DFT results

BaCa2Si4SrZn4 in C2/m, no. 12; BEEF-vdW (remark: doubtful); average DOS within approximately ±0.4 eV of the Fermi level: 0.252 states/eV per atom
NbSe8Sn3 in P3m1, no. 156; rev-vdW-DF2 (remark: doubtful: the average over energy may be far from the value at the Fermi level itself, and can even change the other way); average DOS within approximately ±0.4 eV of the Fermi level: 0.270 states/eV per atom